Simulation summary

Task: estimate the MACE-MPA-0 (machine-learned potential) result for Co₅Pd₃ in P-6m2, no. 187 (ε_[0001] = -0.5%, uniaxial).
Answer: E(ε) − E(0) 0.259 meV per atom and uniaxial stress (+ tensile, − compressive) -1.296 GPa

Task: estimate the r2SCAN+D3(BJ) result for WMoS₂Se₂ in Cm, no. 8 (shear strain of +3.6% between the [010] and [001] directions).
Answer: E(ε) − E(0) 6.518 meV per atom and tangential stress 3.033 GPa

Task: estimate the MACE-MPA-0 (machine-learned potential) result for V6GaGe in Pm-3 (-1% biaxial strain in the (001) plane).
Answer: E(ε) − E(0) 1.821 meV per atom and average in-plane stress (tensile positive) -2.428 GPa

Q: What does EAM (force field) give for Fe₃Pt₄Ni₅ in Amm2, no. 38 ((010)-plane biaxial strain: +3%)?
A: The E(ε) − E(0) is 18.28 meV per atom and the average in-plane stress (tensile positive) is 7.992 GPa.